Computed values

We ran HSE06 hybrid DFT on tetragonal Sc5RuPd4 (P4/mmm, tetragonal) and found that its volume is 18 Å³ per atom.

When tetragonal YCoRuGe2 (I-4m2, tetragonal) is calculated with HSE06 hybrid DFT, the computed band gap is 0.0 eV.

We ran DFT (PBEsol) on A-type Gd2O3 (under biaxial strain of +1.5% in the (10-10) plane) and found that its net magnetic moment is 2.8 μB per atom.

We ran vdW-DF-cx on hexagonal YFe3Ni2 (P6/mmm, hexagonal) and found that its net magnetic moment is 1.2 μB per atom.

We ran rSCAN on L10-ordered FeAu (remark: doubtful) and found that its mean Fermi velocity is 5.136 10⁵ m/s.

When Mg2Al2Se5 (P-3m1) (at 1 GPa) is calculated with DD-RSH-CAM, the computed band gap is 2.6 eV.

When tetragonal ZrNi5Ag2 (I4/mmm, tetragonal) is calculated with DFT (PBEsol), the volume is 13 Å³ per atom.

When triclinic C7H7NO3Se (P-1, triclinic) is calculated with r²SCAN+D3(BJ) (remark: doubtful), the mean electron effective mass is 2.90 electron masses.